Simulation summary

H6Li3Pt (R-3c, No. 167) by DFT (r2SCAN) → density 4.08 g/cm³, cohesive energy 2.80 eV/atom, states at Fermi level 0.197 per eV per atom
Se4ThZn2 (Cccm, No. 66) by r2SCAN+rVV10 → bulk modulus 66 GPa
Sc4SiTe2 (I4/mcm, No. 140) by DFT-PBE → volume 23.0 Å³/atom
Lu3Ni2PdIn3 (P-62m) by DFT (r2SCAN) → energy of formation -0.61 eV/atom
Al4Fe4NiW (P4/nmm, No. 129) by DFT (r2SCAN) (remark: the magnetic order is undecided) → net moment 0.00 μB/atom
CsHfO4Sc (P-1, No. 2), gap: HSE06, wavelength: 589, thickness: 500 by DFT (r2SCAN) → calculated Kane energy of the transition across the least direct gap 0.83 eV
CoH2O2 (Fdd2, No. 43) by DFT (r2SCAN) → largest atomic moment 2.38 μB, magnetisation 0.00 T, lead of parallel spins over the best other order -23.6 meV per magnetic atom
LuVB4 (P6/mmm) by the learned potential PET-OMATPES → height above the crystal of the lowest other structure found, in a learned potential at its own relaxed structures 60 meV per atom
BiHfTaO6 (Pc) by DFT (r2SCAN) → volume 13.0 Å³/atom
Cl4CrK2 (Cmce, No. 64) by r2SCAN+U (remark: the magnetic order is undecided) → largest atomic moment 3.46 μB, magnetisation 0.24 T, lead of parallel spins over the best other order 0.0 meV per magnetic atom
3R-Cl2Zr by r2SCAN+rVV10 → net moment 0.00 μB/atom
VMnSi (Pnma), double counting: fixed, kelvin: 600 by PBEsol+DMFT at 600 K with a fixed double counting, paramagnetic → paramagnet's gap by DMFT 0.0 eV, paramagnet's largest lasting local moment along one axis by DMFT 1.6 μB, largest instantaneous local moment along one axis by DMFT 2.42 μB